{"formula": "HfNi2Si2", "sg": "I4/mmm", "case": "+1% uniaxial deformation along [001]", "xc": "r2SCAN", "mean transverse strain ε_trans [%]": -0.388}